{"formula": "B2CTe", "sg": "I-42d", "xc": "sX-LDA", "mean atomic volume [Å³/atom]": 11}
{"formula": "Mg2Rh", "sg": "C2/c", "xc": "hybrid DFT (HSE06)", "mean atomic volume [Å³/atom]": 16}
{"formula": "B4P2AsSb", "sg": "R3m", "xc": "GFN1-xTB (tight binding)", "lowest optical phonon frequency at Γ (imaginary shown as negative) [cm^-1]": 81.42}
{"formula": "TaW3Mo4", "sg": "Pmmm", "xc": "OFR2", "average DOS within approximately ±0.2 eV of the Fermi level [states/eV per atom]": 0.519}
{"formula": "Cd3SSeTe", "sg": "Cm", "xc": "DFT-LDA", "mean atomic volume [Å³/atom]": 28}
{"formula": "CsKIn2O2", "sg": "Cm", "xc": "TASK", "calculated band gap [eV]": 2.1}
{"formula": "Cu3NiAl8", "sg": "Pm-3m", "xc": "PET-OMat-S (machine-learned potential)", "polycrystalline longitudinal elastic wave velocity vl [km s⁻¹]": 5.988, "shear sound speed (polycrystalline) [km s⁻¹]": 3.118, "Debye temperature (elastic) [K]": 413.6}
{"formula": "Hg3Se2Te", "sg": "Imm2", "xc": "DFT (r2SCAN)", "remark": "without LO-TO splitting", "highest Γ-point phonon frequency [cm^-1]": 169}